Calculations on a Si atom (bonded to 4 O at 1.60 to 1.63 Å; 3.7 Å from the defect's centre; 1.7 Å into the amorphous SiO2 from the interface) at interstitial H (charge 0; spin moment 1 μB; 2.0 Å into the amorphous SiO2 from the interface) in a stack of SiO2-covered Si(111) with PBEsol ΔSCF on HSE06 geometries (remark: atoms' shifts narrowly missed their lab check; one small model of the interface; the mean of any spin-split line; a bond of the stack has broken; the frozen core made Si's shifts 12% too large in test molecules; includes this model's interface dipole) yield a Si 2p CLS vs. the average BE inside defect-free Si of 3.06 eV.

With PBEsol ΔSCF on HSE06 geometries, we obtain for a Si atom (bonded to 4 O at 1.57 to 1.79 Å; 2.8 Å from the defect's centre; 5.0 Å into the amorphous SiO2 from the interface at the C face (000-1) of 4H-SiC) at an O vacancy (charge +2; 2.3 Å into the amorphous SiO2 from the interface at the C face (000-1) of 4H-SiC) in a stack of nitrided SiO2 on the (0001) and (000-1) faces of 4H-SiC (remark: atoms' shifts narrowly missed their lab check; one small model of the interface; the frozen core made Si's shifts 12% too large in test molecules; not converged with the cell's size) a Si 2p BE shift vs. the same atom without the defect of 1.90 eV and an initial-state part of the defect-induced Si 2p BE shift (same atom, with vs. without the defect) of 1.85 eV.